Computed values

At the r2SCAN level, MgTiRhZn (space group P4mm) shows a heat of formation of -0.50 eV/atom.
At the r2SCAN level, MnGaPa2O8 (space group C2/m) shows a hole eff. mass (a direction) of 1.3 m0 and a b-axis hole effective mass of 8.9 m0.